When a loss peak (mostly the O-H stretch of weakly hydrogen-bonded OH bonded to Si; the higher in wavenumber of 2 such) in the infrared difference spectrum (after less before, reacting groups only, field normal to the surface, 20 cm-1 line width) of the step O-H* + Si(nPr)(OMe)3 → O-Si(OMe)3* + C3H8 on (101) surface of α-cristobalite SiO<sub>2</sub> with 4.9 Q³ silanols/nm² (in-plane cell area of 1.6 nm²) is calculated with r2SCAN+rVV10 (remark: not checked against measurements; the product may have lower forms), the per-cell reduction in infrared intensity I<sub>IR</sub>, from peak height as a single-line equivalent is 7.2 km/mol.
When a loss peak (mostly the umbrella of CH3 bonded to N) in the infrared difference spectrum (after less before, reacting groups only, field normal to the surface, 20 cm-1 line width) of the step NMe2* → NMe* + CH3* (earlier: NMe2 is adsorbed alone) on clean (0001) surface of ruthenium (in-plane cell area of 1.0 nm²) is calculated with r2SCAN+rVV10 (remark: not checked against measurements; the product may have lower forms), the per-cell reduction in infrared intensity I<sub>IR</sub>, from peak height as a single-line equivalent is 3.1 km/mol.
When a loss peak (mostly the symmetric N-H stretch of NH2 bonded to Hf) in the infrared difference spectrum (after less before, reacting groups only, field normal to the surface, 20 cm-1 line width) of the step N-H* + N-Hf(NH2)3* → (N)2Hf(NH2)2* + NH3 (earlier: HfCl4 binds at N-H and loses Cl as HCl, then NH3 replaces the grafted group's Cl with NH2, releasing HCl (three times)) on AlN(10-10), with one NH2 on each top Al and one H on each top N (0.9 nm² cell) is calculated with r2SCAN+rVV10 (remark: not checked against measurements; the product may have lower forms), the per-cell reduction in infrared intensity I<sub>IR</sub>, from peak height as a single-line equivalent is 4.3 km/mol.
When a loss peak (mostly the symmetric N-H stretch of hydrogen-bonded NH2 bonded to Hf and Si) in the infrared difference spectrum (after less before, reacting groups only, field normal to the surface, 20 cm-1 line width) of the step N-H* + N-HfCl3* → (N)2HfCl2* + HCl (earlier: HfCl4 binds at N-H and loses Cl as HCl) on β-Si<sub>3</sub>N<sub>4</sub>(0001) surface terminated with 6.0 NH<sub>2</sub> and 6.0 NH per nm² (in-plane cell area of 1.5 nm²) is calculated with r2SCAN+rVV10 (remark: not checked against measurements; the product may have lower forms), the per-cell reduction in infrared intensity I<sub>IR</sub>, from peak height as a single-line equivalent is 12 km/mol.
When a loss peak (mostly the umbrella of CH3 bonded to C) in the infrared difference spectrum (after less before, reacting groups only, field normal to the surface, 20 cm-1 line width) of the step Et* + H* → C2H6 (earlier: C2H6 dissociates at a bond to H) on clean (111) surface of rhodium (in-plane cell area of 1.0 nm²) is calculated with r2SCAN+rVV10 (remark: not checked against measurements; the product may have lower forms), the per-cell reduction in infrared intensity I<sub>IR</sub>, from peak height as a single-line equivalent is 2.9 km/mol.
When a loss peak (mostly the scissor of SH2 bonded to Zn; the higher in wavenumber of 2 such) in the infrared difference spectrum (after less before, reacting groups only, field normal to the surface, 20 cm-1 line width) of the step S-H* + MoO2Cl2 → S-MoO2Cl* + HCl on zincblende ZnS(110) surface with one H<sub>2</sub>S adsorbed per surface Zn atom and 1/3 of the molecules dissociated to SH + H (in-plane cell area of 1.2 nm²) is calculated with r2SCAN+rVV10 (remark: not checked against measurements; the product may have lower forms), the per-cell reduction in infrared intensity I<sub>IR</sub>, from peak height as a single-line equivalent is 1.2 km/mol.